Simulation summary

formula & symmetry & system & theory & remark & result \\
\hline
m-hafnium oxide & - & (Li$_{i}$ + Zr$_{Hf}$) complex & HSE06 hybrid DFT & some electrons of Zr_Hf–Li_i(0) may be the host's own; some electrons of Zr_Hf–Li_i(-1) may be the host's own & ε(0/−) − E$_v$ 5.37 eV; E$_c$ − ε(0/−) 0.32 eV \\
NiAs-type lanthanum monoiodide & - & (10$\bar{1}$1) surface, terminated by La over I & r²SCAN+rVV10 & - & vacuum work function 2.77 eV \\
Ti3TeCl7 & P3m1 & - & r²SCAN+U+rVV10 & - & energy per unit area required to peel a layer from the bulk 10.0 meV/Å^2; exfoliation energy E$_{exf}$ 41 meV/atom; E$_{exf}$ (lower-energy stacking) 10.6 meV/Å^2 \\
ZrSi2O6 & C2/c & - & r²SCAN with HSE06 band edges & - & p-type limit of E$_F$ − E$_V$ 1.46 eV \\
La$_5$Cu$_4$AuAl$_{15}$ & #107 & (001) surface, terminated by La over Al, 2 Al, Cu, La, Al, 2 Al and Au and, on the other side, terminated by Cu over 2 Al, Al, La, Cu, 2 Al, Al, La, Cu, 2 Al, Al, La and Au & r2SCAN meta-GGA & - & γ$_{avg}$ 1.45 J m-2; isotropic part of the mean tensile surface stress 0.3 N/m \\
SrIrSi & #129 & - & r²SCAN+rVV10 & - & volume 24.1 Å^3/atom \\
KLi$_4$NbO$_5$ & #2 & Mg$_{Li}$, Wyckoff site 2i, x = 0.16, y = -0.0, z = 0.38 & DD-RSH-CAM & - & ε(+/0) − E$_v$ 5.94 eV; E$_c$ − ε(+/0) 1.66 eV \\
alpha-alumina & #167 & (H$_{i}$ + C$_{Al}$) complex & HSE06 hybrid DFT & C_Al–H_i(+2) may not be converged & defect magnetic moment μ in the q = +2 state 0 Bohr magnetons \\
Ba3GeO & I4/mcm & (100) surface, ending in Ba over BaGeO, from the bulk band edges & HSE06 hybrid DFT & The ionisation energy lies outside the usual range, so it may be wrong & electron affinity χ 1.25 eV \\
tetragonal LaPt$_2$Ge$_2$ & - & (100) surface, terminated by LaPt$_2$Ge$_2$ over LaPt$_2$Ge$_2$ & r2SCAN meta-GGA & - & surface energy per unit area 1.10 J m-2 \\
PbFe2(AsO4)2(OH)2 & C2/m & (201) surface, ending in O over 2 O & r²SCAN+U & - & E$_{CBM}$ − E$_{SS}$ (lowest unoccupied surface state) 0.33 eV; scalar surface stress ½ Tr f (positive if tensile) 1.2 N/m \\
β-gallium oxide & #12 & (Sn$_{Ga}$ + Cl$_{O}$) complex & HSE06 hybrid DFT & at or just beyond a band edge in HSE06 & ε(2+/0) − E$_v$ 4.20 eV; E$_c$ − ε(2+/0) -0.02 eV \\
CdGa$_4$As$_4$Se & #160 & (01$\bar{1}$20) surface, terminated by CdGa$_4$As$_4$Se over CdGa$_4$As$_4$Se & r2SCAN meta-GGA & - & γ$_{avg}$ 0.62 J m-2; isotropic part of the mean tensile surface stress 0.4 N/m \\
Ga2Te3 & Cc & (010) surface, ending in GaTe2 over Te & r²SCAN+rVV10 & - & surface energy per unit area 0.43 J m-2 \\
CaCN2 & R-3m & interstitial N & HSE06 hybrid DFT & - & ε(+/0) − E$_v$ 1.81 eV; E$_c$ − ε(+/0) 3.01 eV; ε(0/−) − E$_v$ 2.16 eV; E$_c$ − ε(0/−) 2.66 eV; ε(−/2−) − E$_v$ 3.71 eV; E$_c$ − ε(−/2−) 1.10 eV \\
HfCu$_2$P$_2$ & #164 & V$_{Cu}^{0}$, Cu-rich & r2SCAN meta-GGA & - & defect formation energy (no ionic relaxation) 0.35 eV; variation of the total magnetic moment 0.0 Bohr magnetons \\
V7Al45 & C2/m & (001) surface, ending in Al over 2 Al and 3 Al & r2SCAN meta-GGA & - & vacuum work function 4.16 eV \\
BaMg$_4$Zn & #51 & (100) surface, terminated by Mg over Mg and BaMgZn and, on the other side, terminated by Mg over BaMgZn & r2SCAN meta-GGA & - & γ$_{avg}$ 0.77 J m-2; isotropic part of the mean tensile surface stress 0.1 N/m \\
GdAl$_{0.875}$Ga$_{0.125}$O$_3$ & #62 & random-alloy phase & r2SCAN meta-GGA & - & formation energy from the elements -3.50 eV atom⁻¹ \\
CaGa$_2$O$_4$ (calcium gallate) & #33 & O$_{i}$ & r²SCAN with HSE06 band edges & - & ε(−/2−) − E$_v$ 2.83 eV; E$_c$ − ε(−/2−) 2.04 eV \\
Zr2Pd2GaBi & I-42d & (001) surface, ending in half a plane of Pd over Zr & r2SCAN meta-GGA & - & surface energy per unit area 1.61 J m-2 \\
CsSbClF$_3$ & #121 & (100) surface, terminated by 2 F over Sb$_2$Cl, half a layer of F, half a layer of F and Cs$_4$Cl$_2$ & r2SCAN meta-GGA & - & surface energy per unit area 0.23 J m-2 \\
BiRuSe & #14 & P$_{Se}$ & r²SCAN with HSE06 band edges & - & ε(+/−) − E$_v$ 0.32 eV; E$_c$ − ε(+/−) 0.62 eV \\
TlPd$_2$Se$_3$ & #164 & - & r2SCAN meta-GGA & - & volume 23.6 Å^3/atom \\